Calculated properties

compound  system  theory  remark  result
hydroxylated m-HfO₂(-111) with terminal and bridging OH coverages of 2.3 and 2.3 nm⁻²  C atom (in C3H7Cl2Si; bonded to 2 H and 2 C) of reacted Si(nPr)Cl3 (split into C3H7Cl2Si (on Hf and O) and Cl (on Hf)), θ = 0.76 nm⁻²  HSE06 ΔSCF on r²SCAN+rVV10 geometries  not checked against measurements; other products may be lower  core-level C 1s binding-energy shift (relative to C bonded to 2 H and 2 C in gaseous Si(nPr)Cl3) -1.48 eV
am-SiO₂ with a surface concentration of 4.1 Si-CH₃ moieties per nm²  C atom (in a molecule with no bond to the surface; bonded to 3 H and C) of intact adsorbed BuPO3H2, θ = 0.69 nm⁻²  HSE06 ΔSCF on r²SCAN+rVV10 geometries  not checked against measurements; one small patch, and a learned potential made the glass  core-level C 1s binding-energy shift (relative to C bonded to 3 H and C in gaseous BuPO3H2) -1.02 eV
clean amorphous InGaZnO₄ surface  C atom (in C4H10Ga; bonded to 2 H, C and Ga; C-C 1.53 Å, C-Ga 1.99 Å) of reacted GaEt3 (split into C4H10Ga (on O) and C2H5 (on Ga)), θ = 0.86 nm⁻²  HSE06 ΔSCF on r²SCAN+rVV10 geometries  not checked against measurements; one small patch, and a learned potential made the glass; other products may be lower  core-level C 1s binding-energy shift (relative to C bonded to 2 H, C and Ga in gaseous GaEt3) -0.15 eV
silicon (100) surface in the 2×1 reconstruction with one chlorine atom bonded to each dimer atom  C atom (in C3H6O2; bonded to 2 O and C, and to Si of the surface) of reacted EtCOOH (inserted into a surface Si-Si bond), θ = 0.85 nm⁻²  r²SCAN ΔSCF on r²SCAN+rVV10 geometries  not checked against measurements; other products may be lower  core-level C 1s binding-energy shift (relative to C bonded to 2 O and C in gaseous EtCOOH) -2.55 eV; initial-state part of the C 1s shift (relative to C bonded to 2 O and C in gaseous EtCOOH) 0.45 eV; final-state (screening) part of the C 1s shift (relative to C bonded to 2 O and C in gaseous EtCOOH) -3.00 eV
1 ML H(fcc)/Ru(0001)  C atom (in C4H9O; bonded to 2 H, O and C) of reacted butanal (turned into C4H9O (with H from the slab, on Ru)), θ = 0.99 nm⁻²  r²SCAN ΔSCF on r²SCAN+rVV10 geometries  not checked against measurements; other products may be lower  core-level C 1s binding-energy shift (relative to C bonded to H, O and C in gaseous butanal, after adding the adsorbate-free surface's work function) -2.77 eV; initial-state part of the C 1s shift (relative to C bonded to H, O and C in gaseous butanal, after adding the adsorbate-free surface's work function) -0.09 eV; final-state (screening) part of the C 1s shift (relative to C bonded to H, O and C in gaseous butanal, after adding the adsorbate-free surface's work function) -2.68 eV
TiN(111) covered by 2/3 ML O + 1/3 ML OH, both on the N sites that continue the bulk lattice  C atom (in C7H18NSi, which has no bond to the surface; bonded to 3 H and Si; C-Si 1.85 Å; one of 2 alike) of reacted trimethyl(pyrrolidino)silane (turned into C7H18NSi (with H from the slab, with no bond to the surface)), θ = 1.08 nm⁻²  PBEsol ΔSCF on r²SCAN+rVV10 geometries  not checked against measurements; an idealized termination; other products may be lower; the hole is probably overscreened in this small cell; a charge-transfer final state, so the main line may lie higher  core-level C 1s binding-energy shift (relative to C bonded to 3 H and Si in gaseous SiMe3(NC4H8), after adding the adsorbate-free surface's work function) -0.29 eV
Ir(111) with a quarter monolayer of O adsorbed at fcc hollows in a (2×2) pattern  C atom (bonded to H and 2 C, and to Ir of the surface; C-C 1.42 to 1.51 Å, C-surface Ir 2.17 Å; one of 3 alike) of intact adsorbed benzene, θ = 0.98 nm⁻²  r²SCAN ΔSCF on r²SCAN+rVV10 geometries  not checked against measurements; a bond of the surface opens  core-level C 1s binding-energy shift (relative to C bonded to H and 2 C in gaseous C6H6, after adding the adsorbate-free surface's work function) -0.76 eV; initial-state part of the C 1s shift (relative to C bonded to H and 2 C in gaseous C6H6, after adding the adsorbate-free surface's work function) 2.07 eV; final-state (screening) part of the C 1s shift (relative to C bonded to H and 2 C in gaseous C6H6, after adding the adsorbate-free surface's work function) -2.83 eV
Mo(110) with half a monolayer of O adsorbed at three-fold hollows in a (2×1) pattern  C atom (in C4H10Ga; bonded to 2 H, C and Ga; one of 2 alike) of reacted GaEt3 (split into C4H10Ga (on O) and C2H5 (on Mo)), θ = 0.89 nm⁻²  r²SCAN ΔSCF on r²SCAN+rVV10 geometries  not checked against measurements; other products may be lower  core-level C 1s binding-energy shift (relative to C bonded to 2 H, C and Ga in gaseous GaEt3, after adding the adsorbate-free surface's work function) -0.39 eV; initial-state part of the C 1s shift (relative to C bonded to 2 H, C and Ga in gaseous GaEt3, after adding the adsorbate-free surface's work function) 1.32 eV; final-state (screening) part of the C 1s shift (relative to C bonded to 2 H, C and Ga in gaseous GaEt3, after adding the adsorbate-free surface's work function) -1.71 eV